At the r2SCAN+rVV10 with HSE06 band edges level, a cubic Al(100) contact to orthorhombic Ca3Ti2O7(100) (remark: this method failed a lab check: a barrier's change between two metals on one substrate) shows an n-type barrier height of 0.203 eV and a p-type barrier height of 3.83 eV.
At the r2SCAN+rVV10 with HSE06 band edges level, a Ca2N contact to 1L ZrNCl (remark: the sheet didn't stay whole; this method failed a lab check: a barrier's change between two contacts, against spectra) shows an n-type barrier height of -0.477 eV and a p-type barrier height of 3.36 eV.
According to r2SCAN+rVV10 with HSE06 band edges, a cubic Pd3Sn(111) contact to hexagonal MoTe2(0001) (remark: this method failed a lab check: a barrier's change between two metals on one substrate) has an n-type barrier height of 0.369 eV and a p-type barrier height of 0.840 eV.
According to r2SCAN+rVV10 with HSE06 band edges, Tl(0001) on SiO2(0001) (quartz structure) has an n-type barrier height of 1.56 eV.
According to r2SCAN with HSE06 band edges, Hf5Ge3 on Ge(110) has an n-type barrier height of 0.483 eV and a p-type barrier height of 0.170 eV.
According to r2SCAN+rVV10 with HSE06 band edges, a hexagonal Ta2GaC(0001) contact to hexagonal BN(0001) (remark: this method failed a lab check: a barrier's change between two metals on one substrate) has an n-type barrier height of 2.47 eV and a p-type barrier height of 3.05 eV.
At the r2SCAN+rVV10 with HSE06 band edges level, monolayer SnO on Nb(110) (remark: this method failed a lab check: a barrier's change between two contacts, against spectra) shows an n-type barrier height of 1.58 eV and a p-type barrier height of 2.41 eV.
According to r2SCAN with HSE06 band edges, Li on BP(001) (remark: this method failed a lab check: a barrier's change between two contacts on one III–V crystal; this method failed a lab check: a barrier's change between two nitrides or other such compounds on Si or Ge) has an n-type barrier height of 0.718 eV and a p-type barrier height of 1.23 eV.
According to r2SCAN+rVV10 with HSE06 band edges, a cubic RhSi(100) contact to tetragonal PrOI(001) (remark: this method failed a lab check: a barrier's change between two metals on one substrate; 4f levels left out) has an n-type barrier height of 1.37 eV and a p-type barrier height of 2.95 eV.
According to r2SCAN+rVV10 with HSE06 band edges, a hexagonal WC(11-20) contact to orthorhombic Cu2MgSiSe4(010) (remark: this method failed a lab check: a barrier's change between two metals on one substrate) has an n-type barrier height of 1.36 eV and a p-type barrier height of 0.759 eV.
At the r2SCAN+rVV10 with HSE06 band edges level, P63/mmc PtSb(10-10) on F-43m ZnSe(110) (remark: this method failed a lab check: a barrier's change between two metals on one substrate) shows an n-type barrier height of 1.25 eV and a p-type barrier height of 1.09 eV.
According to r2SCAN+rVV10 with HSE06 band edges, an orthorhombic Co2Si(100) contact to hexagonal CdSe(11-20) (remark: this method failed a lab check: a barrier's change between two metals on one substrate) has an n-type barrier height of -0.137 eV and a p-type barrier height of 1.59 eV.